orthorhombic VPd (110) (space group Pnma, no. 62), film 7.9 angstroms in thickness / GGA-PBEsol / vacuum work function 4.36 eV
CsKCd2P2 (space group P-3m1), neutral Cs-on-K antisite, 24-atom cell / HSE / calculated width of the largest electronic gap close to EF 1.090 eV / calculated energy gap between occupied and unoccupied states 1.090 eV